## Ba2GaSbS5 (space group Pnma), (100) surface, ending in S over Sb
r2SCAN+rVV10 results
specific surface energy: 0.49 J/m²

## Pb1 S2 Ta1(101̄0) (space group P6₃/mmc, No. 194), a half-occupied layer of Pb₂S₄ termination above Ta
r2SCAN results
specific surface energy: 1.04 J/m²